Calculated properties

Pb4Hg2Se2TeS3 (space group C2) (on the lattice of Cd4Hg2Se2TeS3) was studied in DFT (PBEsol), where its N(E) within ~0.4 eV of EF equals 0.254 states/eV per atom.
scandium copper telluride (ScCuTe2) (space group No. 113) was studied in DFT (PBEsol) (remark: without LO-TO splitting), where its highest phonon wavenumber at q = 0 (without LO–TO splitting) equals 254 cm-1.
Within TM, MnMo3S8 (space group R-3m) is found to have a N(E) within ~0.4 eV of EF of 0.549 states/eV per atom, a spin polarisation of the electronic states near the Fermi level of 15.60 % and a maximum local spin moment of 2.595 μB.
scandium lithium sulfide (ScLiS2) (space group No. 156) was studied in PET-MAD-S 1.6 (machine-learned potential), where its volume equals 20 Å³ per atom.
Within PET-OMat-S (machine-learned potential), strontium cadmium zinc silicide (SrCdZn2Si2) (space group No. 164) is found to have a formation energy from the elements of -0.1 eV per atom.
Within DFT (PBEsol), Zn2SiO4 (space group No. 36) is found to have an ε(0) of 21. In the lab, Zn2SiO4 (willemite, R-3) shows a static permittivity of 6.6 (ceramic, at microwave frequency).
HfTiZnCu (space group P4mm) was studied in DFT (PBEsol), where its bulk resistivity × MFP, directional mean equals 16.29 10⁻¹⁶ Ω m², its bulk resistivity × MFP, basal plane equals 13.53 10⁻¹⁶ Ω m², its ρ0 × λ (∥ c) equals 27.55 10⁻¹⁶ Ω m², its Poisson's ratio (Hill) equals 0.314, its longitudinal wave velocity of the polycrystalline aggregate equals 4.645 km/s and its polycrystalline transverse sound velocity equals 2.417 km/s.
AuCuIn2O4 (space group P-6m2) was studied in LAK, where its volume equals 15 Å³ per atom.
Within DFT-LDA, Rh6CuNiAl4 (space group I4/mmm) (remark: doubtful: it includes the strain energy of another functional's geometry) is found to have an E_mix (ref. Rh3CuAl2 and Rh3NiAl2, both P4/mmm) of 0.272 meV per atom.
Within r2SCAN meta-GGA, Pb4Cd2Se5Te (space group No. 164) is found to have a theoretical smallest direct gap of 0.782 eV.
Ta5Rh (space group P4/mmm) (+2% biaxial strain in the (001) plane, other dimensions held) was studied in r2SCAN+SOC, where its N(E) within ~0.2 eV of EF equals 0.833 states/eV per atom, its E_strained − E_unstrained equals 20.80 meV per atom and its mean biaxial stress (tension positive) equals 9.110 GPa.
Within DFT (PBEsol), SnSi2Ge3 (space group Cm) (-1% biaxial strain in the (001) plane) is found to have a lowest optical-branch frequency at the BZ center (negative for an imaginary mode) of 57.85 cm-1.
the Ti-Ir-Co-In compound TiIrCoIn (space group No. 216) was studied in DFT (PBEsol) (remark: without LO-TO splitting), where its highest phonon wavenumber at q = 0 (without LO–TO splitting) equals 218 cm-1.
tungsten niobium carbide (WNbC2) (space group No. 157) was studied in PET-OMat-S (machine-learned potential), where its formation energy from the elements equals 0.0 eV per atom.
HfTi2GeO8 (space group No. 71) was studied in DSH, where its theoretical bandgap energy equals 4.4 eV.
Within r2SCAN meta-GGA, the Rh-Ag compound RhAg2 (space group No. 139) is found to have a calculated density of 10.99 g cm⁻³, an average nearest-neighbour interatomic distance of 2.756 Å, a length of lattice vector a of 2.756 Å, a c lattice constant of 12.68 Å and an average Ag-site bond length (12 nearest neighbors) of 2.845 Å.
ordered W0.25Mo0.75Se2 (space group No. 187) (+1.5% uniaxial strain along [11-20]) was studied in GFN1-xTB (tight binding) (remark: doubtful: it relaxed to a cell whose proportions differ from the given one's by over 8%), where its E_strained − E_unstrained equals 1.758 meV per atom and its longitudinal stress in uniaxial tension (+) or compression (−) equals 1.884 GPa.
Within HSE06 hybrid DFT, ordered Mg0.4Cd0.6S (space group No. 166) (on the lattice of Mg2Pb3S5) is found to have a theoretical smallest direct gap of 1.768 eV.
PbHgTeSe (space group No. 8) was studied in PET-MAD-S 1.6 (machine-learned potential), where its volume equals 36 Å³ per atom.
Within HSE06 hybrid DFT, Ti6LiZn2Sn3 (space group C2/m) is found to have a N(E) within ~0.4 eV of EF of 0.569 states/eV per atom, a maximum zone-centre vibrational frequency of the computational cell of 431.7 cm-1 and an E_mix (ref. Ti2ZnSn and Ti2LiSn, both P4/mmm) of -6.818 meV per atom.
Within HSE06+D3, tin zinc oxide (Sn3ZnO4) (space group No. 38) (-3% biaxial strain in the (001) plane) (remark: without LO-TO splitting) is found to have a highest phonon wavenumber at q = 0 (without LO–TO splitting) of 583 cm-1.
Within HSE06+D3(BJ), LiTeO3F (space group No. 12) is found to have a lowest optical-branch frequency at the BZ center (negative for an imaginary mode) of 55.14 cm-1.
the Mg-Ti-Mo compound MgTi2Mo (space group No. 123) was studied in r2SCAN meta-GGA, where its lowest optical-branch frequency at the BZ center (negative for an imaginary mode) equals 127.3 cm-1.
lithium oxide (Li3O) (space group No. 162) was studied in HSE06 hybrid DFT, where its N(E) within ~0.2 eV of EF equals 0.066 states/eV per atom.
barium zinc germanide (Ba2ZnGe) (space group No. 160) was studied in PET-OMat-S (machine-learned potential), where its volume equals 39 Å³ per atom.
Within PBEsol on HSE06 bands+SOC, Ga3AlN4 (space group Amm2) (-1.5% uniaxial strain along [001]) is found to have an isotropic average of the electron mobility at T = 300 K of 1613 cm²/(V s), an electron mobility along the stress direction at 300 K of 1584 cm²/(V s), an electron mobility μe at 300 K averaged over directions normal to the stress axis of 1628 cm²/(V s), an orientation-averaged mobility of holes at 300 K of 74.79 cm²/(V s), a longitudinal hole mobility μh (along the stress, T = 300 K) of 81.55 cm²/(V s) and an average μh normal to the stress axis at 300 K of 71.42 cm²/(V s). Experiment gives Al0.25Ga0.75N (alloy, amorphous) an electron mobility of 63.1 cm²/(V s) (film, 4.6e+10 carriers per cm³, Hall mobility, undoped, pulsed laser deposited).
Within DFT (PBEsol), mercury thallium lead bromide (HgTl2PbBr4) (space group No. 12) is found to have an orientationally averaged effective hole mass (harmonic average) of 0.461 m_e, an isotropic shear modulus μ (Hill approximation) of 7.23 GPa, a VRH-averaged elastic modulus E of 19.19 GPa, a Poisson's ratio (Hill) of 0.327 and a longitudinal wave velocity of the polycrystalline aggregate of 1.965 km/s.
Ba3TaN3 (space group Cmcm) was studied in HSE06 hybrid DFT, where its theoretical bandgap energy equals 1.1 eV.
Within EAM (force field), the Ag-Au compound Ag2Au (space group No. 139) (+1% biaxial strain in the (001) plane) is found to have a volume of 17 Å³ per atom.
Within SevenNet-l3i5 (machine-learned potential), calcium copper fluoride (CaCuF6) (space group No. 148) (-0.8% biaxial strain in the (0001) plane) (remark: without LO-TO splitting) is found to have a highest phonon wavenumber at q = 0 (without LO–TO splitting) of 482 cm-1.
Within mBEEF, LiBaOH (space group No. 129) is found to have a me* of 0.52 m_e.
Within HSE06 hybrid DFT, Ru2FePd5 (space group I4/mmm) (remark: not the ground state) is found to have a net magnetic moment μ of 1.2 μB per atom.